Calculated properties

Crystal  Symmetry  Case  Functional  Result
BaSrCa2Te4 (barium strontium calcium telluride)  P2/m, No. 10  -  r2SCAN+rVV10  constant-volume specific heat capacity at 298 K 0.239 J/(g K)
NaSmGeO4  Pnma  at 600 K  r²SCAN  lattice contribution to the thermal conductivity along a within one grain of size 100 nm 1.5 W m⁻¹ K⁻¹; κL along b in a single 100 nm grain 2.0 W m⁻¹ K⁻¹; phonon thermal conductivity in the c direction inside one 100 nm grain 1.5 W m⁻¹ K⁻¹